InCd₂KSe₂S₂ [No. 42] was studied in PBEsol, where its bulk modulus B0 equals 33 GPa.

Cu2In2STe3 [C2] was studied in r2SCAN, where its crystallographic density Dx equals 5.762 g cm⁻³, its average nearest-neighbor distance ⟨dNN⟩ equals 2.469 angstrom, its unit-cell edge length a equals 13.54 angstrom, its unit-cell parameter b equals 6.049 angstrom, its c-axis lattice parameter equals 6.068 angstrom and its interaxial angle β in the conventional cell equals 116.6 deg.

Within PET-MAD-S 1.6 (machine-learned potential), Rb2KIrCl6 [I4/m] (remark: doubtful: the cell is unstable against strain in DFT) is found to have a bulk modulus B0 of 23 GPa.

ZnLi₄N₂ [No. 166] was studied in PBEsol, where its static dielectric constant κ equals 9.8.